{"compound": "hexagonal La₂O₃", "system": "La-site Y neighboring La-site Y, charge +1, spin 1/2, about Cs symmetry, nucleus: La with 7 O at 2.33 to 2.93 Å, 2.93 Å from the atom with the most spin", "method": "PBEsol on HSE06 geometries", "remark": "the isotropic part lacks core polarization", "isotropic ¹³⁹La hyperfine coupling a [MHz]": -2.23, "axial ¹³⁹La hyperfine coupling b (A∥ = a + 2b) [MHz]": 3.18}